Calculated properties

| Formula | Symmetry | Case | Theory | Elastic strain energy [meV per atom] | Half-trace of the in-plane stress tensor (compression negative) [GPa] |
|---|---|---|---|---|---|
| trigonal Ga3NPAs | #156 | +3.6% biaxial strain in the (11-20) plane | PET-OMAD-S (machine-learned potential) | 21.43 | 4.827 |